First-principles data

- gaseous SiMe2(NCO), name: (isocyanato)dimethylsilicon: binary-encounter-Bethe (BEB) theory on Hartree-Fock orbitals with an ωB97M-V threshold (remark: not checked against measurements) total electron-impact ionization cross section at the peak 12.7 Å², electron ionization (EI) cross-section peak energy 78 eV